DFT results

We ran HSE06@PBE on a (110)-oriented cubic SrF2 surface (space group Fm-3m) (10.4 Å thin film) and found that its calculated energy gap is 7.42 eV. When ZrHfN2 (space group I41/amd) is calculated with PBE, the average DOS within approximately ±0.2 eV of the Fermi level is 0.301 states/eV per atom.